Calculated properties

Ge₃Si in P6₃mc, no. 186 was studied in DFT (r2SCAN), where its min. optical phonon freq. at Γ (imag. as negative) equals 54.66 cm⁻¹.
W₃Nb₂ in C2/m, no. 12 was studied in PET-MAD-S 1.6 (machine-learned potential), where its min. optical phonon freq. at Γ (imag. as negative) equals 108.1 cm⁻¹.
Within MACE-MPA-0+D3(BJ) (machine-learned potential), HfNBr in R-3m (on the lattice of HfNCl) is found to have a min. optical phonon freq. at Γ (imag. as negative) of 93.13 cm⁻¹.
Within DFT (PBE), V₂O₅ in C2/m, no. 12 (on the lattice of Ta2O5) is found to have a min. optical phonon freq. at Γ (imag. as negative) of -134.6 cm⁻¹.
ScInN₂ in P4/mmm, no. 123 (+3% uniaxial strain along [001], other dimensions held) was studied in DFT (PBEsol), where its min. optical phonon freq. at Γ (imag. as negative) equals 118.3 cm⁻¹.
Within DFT (PBE), a sheet of TiSnS4 (-1.5% biaxial strain in its plane) is found to have a min. optical phonon freq. at Γ (imag. as negative) of -128.2 cm⁻¹.
HgCd2ZnO4 in P3m1 was studied in MACE-MPA-0 (machine-learned potential), where its min. optical phonon freq. at Γ (imag. as negative) equals 20.80 cm⁻¹.
Within DFT (PBEsol), LaIrP in I4₁md, no. 109 (-1.5% biaxial strain in the (110) plane) is found to have a min. optical phonon freq. at Γ (imag. as negative) of 79.82 cm⁻¹.